Our DFT code (r2SCAN) run on Si grown at 900 °C and doped with Zn to 10^16.95 cm⁻³ finished: base-10 logarithm of the hole concentration per cm³ = 16.91, supersaturation of the dopant = 0.296 eV
Our DFT code (r2SCAN) run on Ge, doped with 10^18.9 cm⁻³ Al, grown at 400 °C finished: base-10 logarithm of the hole concentration per cm³ = 18.91, acceptor ionization energy = 0.00709 eV, supersaturation of the dopant = -0.502 eV
VASP (PBEsol) run on GaP, doped with 10^18.5 cm⁻³ Be, grown at 480 °C with anion share 0.8 and 10^0 bar of hydrogen finished: base-10 logarithm of the hole concentration per cm³ = 18.41, compensating charge density (log10 of the value in cm⁻³) = 12.77, base-10 logarithm of the equilibrium solubility in cm⁻³ = 18.61, supersaturation of the dopant = -0.0361 eV
Our DFT code (r2SCAN) run on Ga-doped SnS (10^16.3 cm⁻³) grown at 400 °C with an anion share of 1 finished: base-10 logarithm of the hole concentration per cm³ = 19.78, acceptor ionization energy = 0.0617 eV, compensating charge density (log10 of the value in cm⁻³) = 15.45, supersaturation of the dopant = 0.261 eV
VASP (PBEsol) run on 10^19.33 cm⁻³ Ga-doped Ge–40 at.% Si grown at a temperature of 900 °C finished: base-10 logarithm of the hole concentration per cm³ = 19.34, base-10 logarithm of the equilibrium solubility in cm⁻³ = 20.77, supersaturation of the dopant = -0.616 eV
Our DFT code (r2SCAN) run on crystal of GaAs grown under hydrogen at 10^0 bar, anion share 0.7 and a temperature of 550 °C, with beryllium doping of 10^19.28 per cm³ finished: base-10 logarithm of the hole concentration per cm³ = 19.28, compensating charge density (log10 of the value in cm⁻³) = 12.61, supersaturation of the dopant = -0.359 eV
VASP (PBEsol with hybrid band edges) run on zinc-doped GaSb with a dopant concentration of 10^18.6 cm⁻³, annealed at 400 °C after growth at 400 °C, an anion share of 1 and a hydrogen partial pressure of 10^−1 bar finished: base-10 logarithm of the hole concentration per cm³ = 18.60, acceptor ionization energy = 0.0107 eV, compensating charge density (log10 of the value in cm⁻³) = 13.47, supersaturation of the dopant = -0.551 eV
VASP (PBEsol with hybrid band edges) run on ZnTe with 5% MgTe, doped with 10^19.55 cm⁻³ P, grown at 700 °C with anion share 0.45 and 10^0 bar of hydrogen finished: base-10 logarithm of the hole concentration per cm³ = 19.48, compensating charge density (log10 of the value in cm⁻³) = 17.84, supersaturation of the dopant = 0.480 eV